Computed values

Compound, Symmetry, Case, Functional, Frequency at 50% cumulative lattice thermal conductivity for 100 nm grains [1/cm], Frequency at 90% cumulative lattice thermal conductivity for 100 nm grains [1/cm]
Ca₆N₂Te₃, R3̄c, temp. 600 K, r2SCAN+rVV10, 55, 202
Sr₂YNbO₆ (strontium yttrium niobate), P2₁/c, temp. 600 K, DFT-r2SCAN, 71, 239
Al₂CaSb₂O₇, R32, temp. 300 K, DFT-r2SCAN, 66, 169
BaSrCa2Se4, P2/m, at 300 K, r2SCAN+rVV10, 66, 125
barium tantalum vanadium oxide (Ba₃Ta₂VO₉), P3̄m1, temp. 600 K, r2SCAN+U, 83, 327
Ca2TiO4, Fddd, at 600 K, DFT-r2SCAN, 91, 292
zinc indium selenide (Zn₃In₂Se₆), R3, temp. 600 K, r2SCAN+rVV10, 37, 69
AlGa₂AsTe₃, Cm, temp. 600 K, r2SCAN+rVV10, 52, 95
barium lanthanum indium sulfide (Ba₃LaInS₆), R3̄c, temp. 300 K, r2SCAN+rVV10, 47, 144
thallium praseodymium telluride (TlPrTe₂), R3̄m, temp. 300 K, r2SCAN+rVV10, 31, 118
Sr₂MgB₂O₆, C2/m, temp. 300 K, DFT-r2SCAN, 88, 287
Rb₂TiI₆O₁₈, R3̄, temp. 600 K, DFT-r2SCAN, 39, 319